| Crystal | Space group | System | Theory | Remark | Effective activation energy at 300 °C of diffusion by the Re vacancy, formation plus migration (in the basal plane) [eV] |
|---|---|---|---|---|---|
| Re2Al | No. 139 | Re-rich by 0.2 at.% | RPBE + dilute-defect thermodynamics | the same calculation in r2SCAN missed its lab check on diffusion in compounds; the path's top is no true saddle, so the barrier is a little low | 4.78 |